{"compound": "indium orthovanadate", "space_group": "Pnc2, no. 30", "method": "HSE", "remark": "doubtful: it includes the strain energy of another functional's geometry", "energy relative to the Cmcm structure [meV/atom]": 96.19}
{"compound": "alpha-cristobalite aluminum orthophosphate", "method": "PET-MAD-S 1.6 (machine-learned potential)", "energy relative to the Cmcm structure [meV/atom]": -45.02}
{"compound": "magnesium molybdate", "space_group": "I4_1/amd, no. 141", "method": "LDA+U", "remark": "doubtful: it includes the strain energy of another functional's geometry", "energy relative to the Cmcm structure [meV/atom]": 71.53}
{"compound": "MgSiO3", "space_group": "Pmma", "method": "r²SCAN+rVV10", "remark": "doubtful: it includes the strain energy of another functional's geometry", "energy relative to the Cmcm structure [meV/atom]": -105.7}
{"compound": "zirconium disilicide", "space_group": "P6/mmm, no. 191", "method": "HSE12s", "remark": "doubtful: it includes the strain energy of another functional's geometry", "energy relative to the Cmcm structure [meV/atom]": 408.3}
{"compound": "MgSO4", "space_group": "F-43m", "method": "RPA@r²SCAN", "energy relative to the Cmcm structure [meV/atom]": 97.00}